| Crystal | Symmetry | System | Theory | Remark | Energetically favoured charge state throughout the gap [e] |
|---|---|---|---|---|---|
| zinc-blende Si0.5Ge0.5 | F-43m, No. 216 | complex formed by a substitutional As impurity at the Si site and a substitutional B impurity at the Si site (As_Si–B_Si), alloy with ordered site occupancy | HSE06 | As_Si–B_Si(0) can rearrange into a lower defect; shallow levels aren't counted | 0 |
| zinc-blende gallium arsenide | - | complex formed by a substitutional B impurity at the Ga site and a Li interstitial (B_Ga–Li_i) | HSE06 | shallow levels aren't counted | 1 |
| diamond cubic Si | Fd-3m | In on Si's site next to interstitial H | HSE06 | shallow levels aren't counted | 0 |
| IGZO (InGaZnO4) | P2/m, No. 10 | complex formed by a substitutional Si impurity at the Ga site and a substitutional Sn impurity at the Ga site (Si_Ga–Sn_Ga), alloy with ordered site occupancy | HSE06 | shallow levels aren't counted | 2 |
| cubic indium(III) oxide | - | substitutional Ti impurity at the In site (Ti_In) | HSE06 | shallow levels aren't counted | 1 |
| zinc-blende InP | F-43m | Cd on In's site next to Si on In's site | HSE06 | shallow levels aren't counted | 0 |
| beta-gallium(III) oxide | C2/m, No. 12 | Li interstitial (Li_i) | HSE06 | shallow levels aren't counted | 1 |
| wurtzite zinc oxide | P63mc, No. 186 | complex formed by a substitutional F impurity at the O site and a substitutional Na impurity at the Zn site (F_O–Na_Zn) | HSE06 | shallow levels aren't counted | 0 |